| formula | case | functional | remark | log₁₀ of the net reaction rate per surface site (s⁻¹) at 150 °C, side reactions ignored | log₁₀ of the net reaction rate per surface site (s⁻¹) at 250 °C, side reactions ignored | log₁₀ of the net reaction rate per surface site (s⁻¹) at 350 °C, side reactions ignored | log₁₀ of the net reaction rate per surface site (s⁻¹) at 450 °C, side reactions ignored |
|---|---|---|---|---|---|---|---|
| amorphous HfO2 at an OH density of 6.7 per nm² on which Ru(cymene)(chd) has bound as O-Ru(cymene)(chd·H)* by taking H from a surface O-H* | reaction Ru(cymene)(chd·H)* + H2 → Ru(chd·H)(H2)* + cymene (with the co-reactant's H-H bond parted), 1.19 nm² surface unit cell, gas-phase pressure of 10 Pa | transition-state theory on r2SCAN+rVV10 | not checked against measurements; a lower path may exist; a structure isn't fully relaxed; crowded by its periodic images; one patch of a glass that a learned potential made; the saddle may be that of another motion; with estimated vibrations | -11.4 | -8.4 | -6.4 | -5.0 |